| Compound | Symmetry | Case | Functional | Zinc Bader net charge at a total defect charge of -1 [e] |
|---|---|---|---|---|
| GaAlSb2 | P-4m2 | Zn on Al's site, an ordered alloy | r2SCAN+rVV10 | 0.33 |